Calculated properties

With r2SCAN, we obtain for tetragonal GeIn2Te (space group I-42d) (+1.6% biaxial strain parallel to (001), zero out-of-plane strain) an average nearest-neighbor distance of 2.727 Å, a shortest In–X distance (X in the first shell) of 2.643 Å and a distance from In to its farthest first-shell neighbor of 2.977 Å.

With OFR2, we obtain for tetragonal CaInNY2 (space group P4/mmm) a heat of formation of -1.09 eV per atom.

Calculations on orthorhombic Cd2MgS2Se (space group Imm2) (P = 2 GPa) with HSE06 yield a lowest zone-center optical phonon frequency (negative if imaginary) of 50.29 1/cm.

Calculations on rhombohedral BiLiS2 (space group R-3m) with WC yield a computed band gap Eg of 1.26 eV.

With HSE06, we obtain for beta1-AlCu3 (space group Fm-3m) ((111) plane strained biaxially by +1%) a lowest zone-center optical phonon frequency (negative if imaginary) of 145.2 1/cm.

With MACE-MPA-0 (machine-learned potential), we obtain for hexagonal AsC2SnTa4 (space group P-6m2) a bulk modulus of 214 GPa.

With rev-vdW-DF2, we obtain for 3R-MoSe2 (-2.4% axial strain in the [0001] direction) a V/N of 20.1 Å^3/atom.

Calculations on trigonal Al2As2BP (space group P3m1) ((0001) plane strained biaxially by +0.5%) with MACE-MPA-0 (machine-learned potential) yield a strain-induced change in total energy of 0.380 meV atom⁻¹ and an avg. in-plane stress (+ = tension) of 0.629 GPa.

Calculations on CrCo3Ni (space group Cm) with PBEsol (remark: doubtful) yield a near-Fermi-level density of states (DOS, window half-width ≈ 0.4 eV) of 1.304 states/eV per atom, a spin polarization near the Fermi level of -24.19 %, a G_Hill of 133.2 GPa, a modulus of elasticity (Hill average) of 335.9 GPa, a highest Γ-point phonon frequency of the simulation cell of 280.6 1/cm and a maximum local spin moment of 1.174 Bohr magnetons.

With HISS, we obtain for monoclinic Al2La2S (space group C2/m) a near-Fermi-level density of states (DOS, window half-width ≈ 0.4 eV) of 0.288 states/eV per atom.

Calculations on orthorhombic Al2GaSb3 (space group Cmc21) with LDA (remark: doubtful: it includes the strain energy of another functional's geometry) yield a heat of formation of -0.14 eV per atom.

With HSE06, we obtain for tetragonal MoTaWZr (space group P4mm) a lowest zone-center optical phonon frequency (negative if imaginary) of 101.6 1/cm.